DFT results

Within vdW-DF-C09, ordered Al0.5In0.25Ga0.25Se0.5S0.5 (P1) (remark: doubtful: it includes the strain energy of another functional's geometry) is found to have an energy relative to the Cm ordering with 0% unlike pairs of -4.026 meV atom⁻¹.